When Br2 Gd2 Sn1 in P-3m1 is calculated with r2SCAN+rVV10, the mass per unit volume is 6.21 g/cm3, the decomposition energy (negative if stable) is 45 meV atom⁻¹, the cohesive energy (E_coh) is 4.50 eV/atom and the density of states at the Fermi energy is 0.06 per eV per atom.